monoclinic barium orthotitanate, Zr_Ti defect, 1 in 4 / hybrid DFT (HSE06) / theoretical widest gap near the Fermi level 5.608 eV / theoretical gap between filled and empty levels 5.608 eV
TiSi3O8 (space group P3) / DFT-LDA / theoretical widest gap near the Fermi level 4.204 eV / theoretical gap between filled and empty levels 4.204 eV
Ba3AlN3 (space group P63/m), Al_i^{0} defect, 42-atom cell / DD-r2SCANH / theoretical widest gap near the Fermi level 0.894 eV / theoretical gap between filled and empty levels 0.894 eV / net spin moment of the cell 1 μB / largest spin moment on one atom 0.093 μB
Ag2ZnSiO4 (space group Pc), Pb_Si defect, 1 in 4 / GW (G0W0@PBEsol) (remark: doubtful) / theoretical widest gap near the Fermi level 0.873 eV